DFT results

At the DFT (r2SCAN) level, the point defect I_i in tungsten [Pm-3n, no. 223] (lowest-energy site, I coordinated by 9 W, host W pushed off lattice sites) shows an energy quantum of the softest of the three localised iodine vibrations with the host held fixed of 20 meV, an intermediate ħω of the three localized I modes in a rigid host lattice of 28 meV and a highest vibrational mode energy ħω of I (host atoms fixed) of 35 meV.
According to RPBE, the bound vacancy–iodine pair in nickel [Fm-3m, no. 225] (ferromagnetic, I with 12 Ni neighbors) has an energy quantum of the softest of the three localised iodine vibrations with the host held fixed of 16 meV, an intermediate ħω of the three localized I modes in a rigid host lattice of 16 meV and a highest vibrational mode energy ħω of I (host atoms fixed) of 16 meV.
According to DFT (r2SCAN), the point defect I_i in tantalum carbide [Fm-3m, no. 225] (minimum-energy configuration, I_C plus kicked-out C, I coordination 6 Ta + 12 C, off-lattice host C) has an energy quantum of the softest of the three localised iodine vibrations with the host held fixed of 25 meV, an intermediate ħω of the three localized I modes in a rigid host lattice of 28 meV and a highest vibrational mode energy ħω of I (host atoms fixed) of 30 meV.
At the DFT (r2SCAN) level, I at a vacancy trap on the N sublattice of tantalum nitride [P-62m, no. 189] (iodine with 5 Ta and 6 N in its coordination shell) shows an energy quantum of the softest of the three localised iodine vibrations with the host held fixed of 29 meV, an intermediate ħω of the three localized I modes in a rigid host lattice of 32 meV and a highest vibrational mode energy ħω of I (host atoms fixed) of 36 meV.